DFT results

K2Se2 (space group Cmce) (temperature: 600, doping: 21) was studied in a constant relaxation time in r²SCAN with spin-orbit coupling, where its thermopower at 600 K for electron doping of 10²¹ cm⁻³ within the constant scattering time approximation equals -141 uV/K and its Seebeck coefficient at 600 K and a hole concentration of 10²¹ cm⁻³ in the constant relaxation time approximation equals 143 uV/K.
In2HfCl6 (space group Fm-3m) (temperature: 600, doping: 21) was studied in a constant relaxation time in r²SCAN, where its thermopower at 600 K for electron doping of 10²¹ cm⁻³ within the constant scattering time approximation equals -196 uV/K and its Seebeck coefficient at 600 K and a hole concentration of 10²¹ cm⁻³ in the constant relaxation time approximation equals 102 uV/K.
Within Boltzmann transport at a constant relaxation time (r²SCAN's bands fitted to HSE06's, with spin-orbit coupling), the cesium nickel sulfide Cs₂Ni₃S₄ (space group Fmmm) (temperature: 600, bands: hse06, doping: 21) is found to have a thermopower at 600 K for electron doping of 10²¹ cm⁻³ within the constant scattering time approximation of -146 uV/K, an electron transport effective mass at 600 K and a carrier density of 10²¹ cm⁻³ of 1.55 m_e, a Nv*K* (n-type, n = 10²¹ cm⁻³, T = 600 K) of 2.6, a maximum n-type power factor at 600 K (τ = 10 fs) of 40.1 μW/(cm K²), a best-axis power factor S²σ at optimal electron doping at 600 K for a relaxation time of 10 fs of 56.7 μW/(cm K²) and a ratio of the maximum n-type power factor along the best axis to the worst-axis power factor at the same carrier concentration and 600 K of 5.3.